* hexagonal PtAg₅(10-10) slab in P-62m, #189, 17.0 Å film: PBEsol γ_surf 1.18 J m-2
* orthorhombic ZnInNO(100) slab in Pca2₁, #29, 14.7 Å film: HSE06 γ_surf 1.17 J m-2